{"formula": "orthorhombic TiAl2N3", "sg": "Pmmn", "xc": "DFT (PBEsol)", "mean density of states in a window of roughly ±0.4 eV centred on EF [states/eV per atom]": 0.166}
{"formula": "InVTe4", "sg": "P-6m2", "case": "spins ferromagnetic", "xc": "DFT-LDA", "mean density of states in a window of roughly ±0.4 eV centred on EF [states/eV per atom]": 0.757, "highest spin magnetic moment among all atomic sites [μ_B]": 0.003}
{"formula": "tetragonal Na2NiCl4", "sg": "I4_1/amd", "case": "(001) plane strained biaxially by +4.5%, remaining dimensions unchanged", "xc": "DFT (PBEsol)", "remark": "doubtful: the average over energy may be far from the value at the Fermi level itself, and can even change the other way", "mean density of states in a window of roughly ±0.4 eV centred on EF [states/eV per atom]": 0.534}
{"formula": "tetragonal In5Bi3", "sg": "I4/mcm", "xc": "optB88-vdW", "mean density of states in a window of roughly ±0.4 eV centred on EF [states/eV per atom]": 0.473}
{"formula": "monoclinic HfZrTi2Te8", "sg": "P2/m", "xc": "optB88-vdW", "remark": "doubtful", "mean density of states in a window of roughly ±0.4 eV centred on EF [states/eV per atom]": 0.377}
{"formula": "orthorhombic FeIn2", "sg": "Fmmm", "case": "constrained to the FeSn2 lattice", "xc": "LDA (VWN)", "mean density of states in a window of roughly ±0.4 eV centred on EF [states/eV per atom]": 0.797, "highest spin magnetic moment among all atomic sites [μ_B]": 1.929}
{"formula": "orthorhombic NbMo3Se8", "sg": "Pmm2", "case": "-2.25% equibiaxial strain in (001)", "xc": "GFN1-xTB (tight binding)", "remark": "doubtful: it relaxed to a cell whose proportions differ from the given one's by over 8%", "mean density of states in a window of roughly ±0.4 eV centred on EF [states/eV per atom]": 0.318, "total energy per atom referenced to zero strain [meV atom⁻¹]": 7.556, "average in-plane normal stress (+ tensile, − compressive) [GPa]": -3.062}
{"formula": "monoclinic RuCo2NiSi8", "sg": "Cm", "case": "under uniaxial strain of +1% in the [001] direction", "xc": "DFT (r2SCAN)", "mean density of states in a window of roughly ±0.4 eV centred on EF [states/eV per atom]": 0.320}
{"formula": "rhombohedral Na2Mn3NbO8", "sg": "R-3m", "xc": "DFT (PBEsol)", "remark": "not the ground state", "mean density of states in a window of roughly ±0.4 eV centred on EF [states/eV per atom]": 0.495, "spin polarization ratio near the Fermi energy [%]": 70.98, "highest spin magnetic moment among all atomic sites [μ_B]": 3.215}
{"formula": "orthorhombic AlB5P6", "sg": "Amm2", "xc": "PBE+D3(BJ)", "mean density of states in a window of roughly ±0.4 eV centred on EF [states/eV per atom]": 0.065}
{"formula": "tetragonal PtInSn", "sg": "P-4m2", "xc": "WC", "mean density of states in a window of roughly ±0.4 eV centred on EF [states/eV per atom]": 0.330}
{"formula": "orthorhombic Ag3CuIn8", "sg": "C222", "xc": "PBE+D3(BJ)", "remark": "doubtful", "mean density of states in a window of roughly ±0.4 eV centred on EF [states/eV per atom]": 0.323}
{"formula": "tetragonal ScMn4Al8", "sg": "I4/mmm", "case": "under uniaxial strain of +0.5% in the [100] direction", "xc": "DFT (r2SCAN)", "mean density of states in a window of roughly ±0.4 eV centred on EF [states/eV per atom]": 0.565}
{"formula": "tetragonal Hf3Zr4C2N5", "sg": "I4mm", "case": "+1.6% equibiaxial strain in (001)", "xc": "DFT (PBE)", "mean density of states in a window of roughly ±0.4 eV centred on EF [states/eV per atom]": 0.266}
{"formula": "trigonal TaW2Mo2C5", "sg": "P3m1", "case": "under +4.5% shear between [0001] and [1-100]", "xc": "DFT (PBEsol)", "mean density of states in a window of roughly ±0.4 eV centred on EF [states/eV per atom]": 0.292, "total energy per atom referenced to zero strain [meV atom⁻¹]": 16.48, "shear stress τ [GPa]": 11.10}
{"formula": "cubic Ti4Co7Si6", "sg": "Im-3m", "case": "constrained to the Ti4Co7Ge6 lattice", "xc": "AM05", "mean density of states in a window of roughly ±0.4 eV centred on EF [states/eV per atom]": 0.519}